Calculated properties

Calculations on monoclinic ordered Mg₀.₁₂₅Hg₀.₈₇₅S₀.₂₅Te₀.₇₅ in Pm with r²SCAN yield an enthalpy of formation of -0.3 eV/atom.
Calculations on tetragonal Al3 Ru2 Zn1 in P4/mmm with r²SCAN yield an a of 3.104 Å, a unit cell dimension c of 8.498 Å, a calculated density of 7.066 g/cm³, an avg. NN distance r_NN of 2.566 Å and a shortest nearest-neighbor distance of 2.518 Å.
Calculations on a thin (001)-oriented layer of Cd1 F6 Hf1 (thickness of about 8 Å, with substitution of the outermost F by Cl) with HSE06 yield a calculated direct gap E_g,dir of 5.354 eV.
Calculations on a Cu_Sn center in tetragonal Mg3 Se4 Sn1 in I-42m (1 out of 5) with r²SCAN yield an a of 6.062 Å, a unit cell dimension c of 12.12 Å, a ⟨d⟩ from the doped site to its 4 NNs of 2.482 Å and a ΔV/V (per-atom volumes) of -3.892 %.
Calculations on a Nb_Mo center (site 2 of 2) in rhombohedral Al1 C1 Mo2 in R3m (1 out of 14) with r²SCAN+rVV10 yield a substitution energy E_sub of -0.9 eV.
With HSE06, we obtain for tetragonal Al1 Au1(001) in P4/nmm (15.8 Å thick film) (remark: doubtful: it includes the strain energy of another functional's geometry) an E_surf of 0.9 J m⁻².
With r²SCAN+rVV10, we obtain for a neutral Sc vacancy (site 2 of 2) in Sc2PbZrO6 in R3 (70-atom cell) a total spin moment m_s of the cell of 1 μB and a largest on-site spin moment of 0.203 μB.
Calculations on an Al_Sn center (site 1 of 3) in orthorhombic ordered Sn₀.₃₇₅Ge₀.₆₂₅ in Pmm2 (1 out of 12) with PBEsol yield a substitution energy E_sub of 0.0 eV.
With PBEsol, we obtain for CePdAl3 in I4mm a C33 of 155.0 GPa, a C44 of 49.67 GPa, a Poisson's ratio from the Hill-averaged bulk and shear moduli of 0.295, a longitudinal acoustic velocity (polycrystalline average) of 5.277 km/s, a S-wave velocity of the polycrystalline material of 2.846 km/s and a Debye temperature (elastic) of 353.3 K.
With r²SCAN, we obtain for cubic In2 O1 Y6 in Fm-3m a DOS near E_F (about ±0.4 eV) of 0.868 states/eV per atom.
With HSE06+D3, we obtain for In2TeSe in P-3m1 an average volume per atom of 33 A^3/atom.
With PBEsol, we obtain for tetragonal Al1 Ni4(001) in I4/m (7.1 Å thick film) a DOS near E_F (about ±0.2 eV) of 1.622 states/eV per atom.